[r2SCAN+rVV10] In3GaSb4 (space group P-43m): theoretical density = 5.66 g/cc, formation energy ΔE_cp relative to the most competing phases = 12 meV per atom, E_coh per atom = 2.96 eV atom⁻¹
[HSEsol] BeZnGe2Sb4 (space group I-42m): theoretical density = 5.63 g/cc, formation energy ΔE_cp relative to the most competing phases = 27 meV per atom
[r2SCAN+rVV10] Sc4SbS3 (space group P63/mmc): theoretical density = 4.31 g/cc, formation energy ΔE_cp relative to the most competing phases = 33 meV per atom, E_coh per atom = 5.49 eV atom⁻¹, N(E_F) = 0.52 per eV per atom
[DFT (r2SCAN)] ScHfSi2 (space group Amm2): theoretical density = 6.68 g/cc, formation energy ΔE_cp relative to the most competing phases = 16 meV per atom, E_coh per atom = 5.78 eV atom⁻¹, N(E_F) = 0.37 per eV per atom
[DFT (r2SCAN)] half-Heusler YNiSb: theoretical density = 7.05 g/cc, formation energy ΔE_cp relative to the most competing phases = -53 meV per atom, E_coh per atom = 4.75 eV atom⁻¹
[r2SCAN+U] Cu2VO3(AsO4) (space group Cm): theoretical density = 4.44 g/cc, formation energy ΔE_cp relative to the most competing phases = 9 meV per atom
[r2SCAN+rVV10] ScTe4 (space group P4/mcc): theoretical density = 5.91 g/cc, formation energy ΔE_cp relative to the most competing phases = 67 meV per atom, E_coh per atom = 3.50 eV atom⁻¹, N(E_F) = 0.36 per eV per atom
[DFT (r2SCAN)] Ti4AlCO2 (space group P63/mmc): theoretical density = 4.76 g/cc, formation energy ΔE_cp relative to the most competing phases = 60 meV per atom, E_coh per atom = 6.20 eV atom⁻¹, N(E_F) = 0.54 per eV per atom
[DFT (r2SCAN)] Sc4GeTe3 (space group I4/mmm): theoretical density = 5.38 g/cc, formation energy ΔE_cp relative to the most competing phases = 49 meV per atom, E_coh per atom = 4.58 eV atom⁻¹, N(E_F) = 0.48 per eV per atom
[DFT (r2SCAN)] LiInSi2O6 pyroxene: theoretical density = 4.03 g/cc, formation energy ΔE_cp relative to the most competing phases = 0 meV per atom, E_coh per atom = 5.69 eV atom⁻¹
[DFT (r2SCAN)] Sc4OsPt3 (space group P4/mmm): theoretical density = 11.44 g/cc, formation energy ΔE_cp relative to the most competing phases = 16 meV per atom, E_coh per atom = 6.28 eV atom⁻¹, N(E_F) = 0.43 per eV per atom
[DFT (PBEsol)] ErCoC (space group P42/mmc): theoretical density = 9.30 g/cc, formation energy ΔE_cp relative to the most competing phases = -7 meV per atom, N(E_F) = 0.70 per eV per atom
[DFT (r2SCAN)] Y4MnS7 (space group Cm): theoretical density = 3.99 g/cc, formation energy ΔE_cp relative to the most competing phases = 34 meV per atom, E_coh per atom = 5.53 eV atom⁻¹ [experiment: Y4MnS7 (monoclinic, Y5S7 type, C2/m): density 4 g/cm³ (X-ray density)]
[DFT (r2SCAN)] Hf4SiC2 (space group Cmcm): theoretical density = 11.79 g/cc, formation energy ΔE_cp relative to the most competing phases = 66 meV per atom, E_coh per atom = 7.37 eV atom⁻¹, N(E_F) = 0.33 per eV per atom
[DFT (r2SCAN)] CsUNbO6 (space group P21/c): theoretical density = 5.43 g/cc, formation energy ΔE_cp relative to the most competing phases = -21 meV per atom, E_coh per atom = 6.32 eV atom⁻¹
[DFT (r2SCAN)] orthorhombic lanthanum lutetium oxide: theoretical density = 8.21 g/cc, formation energy ΔE_cp relative to the most competing phases = -12 meV per atom, E_coh per atom = 7.14 eV atom⁻¹
[r2SCAN+rVV10] AgHg2InTe4 (space group I-42m): theoretical density = 6.91 g/cc, formation energy ΔE_cp relative to the most competing phases = 1 meV per atom, E_coh per atom = 2.41 eV atom⁻¹
[DFT (r2SCAN)] Ca2IrO3 (space group Immm): theoretical density = 6.80 g/cc, formation energy ΔE_cp relative to the most competing phases = 175 meV per atom, E_coh per atom = 5.53 eV atom⁻¹, N(E_F) = 0.33 per eV per atom
[r2SCAN+U+rVV10] ilmenite-type TiSnO3 (space group R-3): theoretical density = 4.68 g/cc, formation energy ΔE_cp relative to the most competing phases = 30 meV per atom
[r2SCAN+rVV10] BaAu3Bi3 (space group P63/m): theoretical density = 11.51 g/cc, formation energy ΔE_cp relative to the most competing phases = 26 meV per atom, E_coh per atom = 3.43 eV atom⁻¹, N(E_F) = 0.23 per eV per atom
[DFT (r2SCAN)] LiPaPd6 (space group Fm-3m): theoretical density = 11.38 g/cc, formation energy ΔE_cp relative to the most competing phases = 37 meV per atom, E_coh per atom = 4.67 eV atom⁻¹, N(E_F) = 0.35 per eV per atom
[r2SCAN+rVV10] ZnGa2TeS3 (space group P2/m): theoretical density = 4.52 g/cc, formation energy ΔE_cp relative to the most competing phases = 107 meV per atom, E_coh per atom = 3.46 eV atom⁻¹
[rev-vdW-DF2] LiBa2Ge (space group R3m): theoretical density = 3.66 g/cc, formation energy ΔE_cp relative to the most competing phases = 40 meV per atom, N(E_F) = 0.74 per eV per atom
[DFT (r2SCAN)] Ga2SnTe (space group I-42d): theoretical density = 5.33 g/cc, formation energy ΔE_cp relative to the most competing phases = 36 meV per atom, E_coh per atom = 2.98 eV atom⁻¹
[DFT (r2SCAN)] AgMg2InSe4 (space group Cm): theoretical density = 4.50 g/cc, formation energy ΔE_cp relative to the most competing phases = 27 meV per atom, E_coh per atom = 3.33 eV atom⁻¹
[DFT (r2SCAN)] Sc2CoIn8 (space group P4/mmm): theoretical density = 7.48 g/cc, formation energy ΔE_cp relative to the most competing phases = 0 meV per atom, E_coh per atom = 3.20 eV atom⁻¹, N(E_F) = 0.39 per eV per atom
[DFT (r2SCAN)] CaBe2Ge2-type SrPd2Sb2: theoretical density = 7.69 g/cc, formation energy ΔE_cp relative to the most competing phases = -26 meV per atom, E_coh per atom = 3.83 eV atom⁻¹, N(E_F) = 0.42 per eV per atom
[DFT (r2SCAN)] Fe3Co4Ge (space group P4/mmm): theoretical density = 8.56 g/cc, formation energy ΔE_cp relative to the most competing phases = 5 meV per atom, E_coh per atom = 4.79 eV atom⁻¹, N(E_F) = 0.24 per eV per atom
[DFT (r2SCAN)] RbSr(CO3)F (space group P-6m2): theoretical density = 3.60 g/cc, formation energy ΔE_cp relative to the most competing phases = -9 meV per atom, E_coh per atom = 5.40 eV atom⁻¹
[DFT (r2SCAN)] MnI2·2H2O (space group C2/m): theoretical density = 3.51 g/cc, formation energy ΔE_cp relative to the most competing phases = -7 meV per atom, E_coh per atom = 3.28 eV atom⁻¹
[DFT (r2SCAN)] Sr3Ag6Cd5 (space group Immm): theoretical density = 7.24 g/cc, formation energy ΔE_cp relative to the most competing phases = 2 meV per atom, E_coh per atom = 2.26 eV atom⁻¹, N(E_F) = 0.42 per eV per atom
[r2SCAN+rVV10] SmGaO3 (space group Pnma): theoretical density = 7.87 g/cc, formation energy ΔE_cp relative to the most competing phases = -4 meV per atom